First-principles data

formula	case	method	remark	result
the gas-phase reaction Al(CH3)Cl2 → AlCl2 + CH3	-	PBE0-D3(BJ)	not checked against measurements	reaction enthalpy ΔrH at T = 298 K 336.8 kJ/mol; reaction entropy change, ΔSr, at 298 K and 1 bar 153 J/(mol K)
tetragonal (P42/nmc) Hf0.5Zr0.5O2 with Si on 6.25% of the cation sites	clamped to the polar phase's (111) plane at 0% biaxial strain, in its own lowest orientation, one quasi-random Hf15Zr15Si2O64 cell	r2SCAN meta-GGA	the same calculation in r2SCAN+rVV10 missed its lab check; the tetragonal cell is distorted, and is tetragonal only on average	mean static relative permittivity at constant strain 37.7; out-of-plane static dielectric constant (constant strain, fourfold axis ~55° from the surface normal) 37.0; lowest principal low-frequency permittivity at constant strain, electronic plus ionic 18.8; middle eigenvalue of the static dielectric tensor at fixed strain 44.1; ε_max^S (static, largest principal value) 50.1